1. Cd1 N2 Si1 [I-42d], at 300 K: r2SCAN median free path of the heat carriers 270 nm, median phonon group velocity (heat-carrying modes) 3.8 km/s, median phonon lifetime (heat-carrying modes) 66 ps
2. diamond-cubic Ge [Fd-3m]: r2SCAN fixed-lattice dE_VBM/dT at 300 K 0.12 meV/K, ZPR_v at fixed lattice constants 18 meV, phonon-induced shift of the valence band top at T = 300 K in a fixed cell 43 meV
3. O2 W1 [P4_2/mnm]: r²SCAN+U Δa/a0 in percent at a ΔV/V0 of 1% 0.41, percent change in lattice parameter c per 1% change in volume 0.18
4. O4 Sn3 [P4_2/mbc], at 300 K: r2SCAN lattice thermal conductivity 7.1 W m-1 K-1, κ_lat without phonon-isotope scattering 7.3 W m-1 K-1, κph with boundary scattering for 100 nm grains 3.8 W m-1 K-1, lattice thermal diffusivity (D_lat) 3.5 mm²/s, constant-volume heat capacity 2.02 MJ/(m³ K), heat-capacity-weighted mean anharmonic linewidth relative to frequency (%) 1.7
5. O5 Sr1 Ti2 [C2]: r2SCAN (remark: signs depend on the cell's orientation) e34 0.51 C m⁻², e36 0.16 C m⁻²
6. B6 Cr1 O18 Sc1 Sr6 [R-3]: r²SCAN+U F_vib(50 K) 89 meV/atom, F_vib(100 K) 88 meV/atom, F_vib(200 K) 80 meV/atom, F_vib(298 K) 65 meV/atom, F_vib(600 K) -13 meV/atom, F_vib(1000 K) -167 meV/atom
7. Hf1 N2 Zn1 [P3m1]: r2SCAN (remark: without LO-TO splitting) highest Γ-point phonon frequency 708 cm^-1
8. Hf1 N2 Sr1 [P4/nmm]: r2SCAN E_above_hull 0.0 meV/atom, cohesive energy (E_coh) 6.05 eV/atom, density 7.33 g/cm^3, formation energy E_f calculated with spin–orbit coupling (SOC) -1.615 eV/atom